Q: What does GGA-PBEsol give for wurtzite GaN with Zn on 12.5% of the cation sites and Si on 12.5% of the cation sites (stress-free, one quasi-random Ga36Zn6Si6N48 cell, uniform polarization reversal through the layered hexagonal structure) (remark: not checked against measurements)?
A: The switching barrier is 433.0 meV per formula unit, the energy of the reversed state relative to the start, with the dopants left in place is 1.0 meV per formula unit and the spontaneous polarization (half the charge switched along c) is 136.1 μC/cm².

Q: What does r²SCAN+rVV10 give for an unsupported 6-cation-layer Hf0.5Zr0.5O2 (010) slab cleaved from the monoclinic P21/c phase (clean slab, biaxial strain ε = +3%, Hf planes alternating with Zr planes) (remark: not checked against measurements)?
A: The mean bond length of O bound to 2 cations (at the face with the lower vacuum level) is 2.00 Å, the mean Bader charge of O bound to 2 cations (at the face with the lower vacuum level) is -1.24 e, the mean bond length of O bound to 4 cations (at the face with the lower vacuum level) is 2.28 Å and the mean Bader charge of O bound to 4 cations (at the face with the lower vacuum level) is -1.38 e.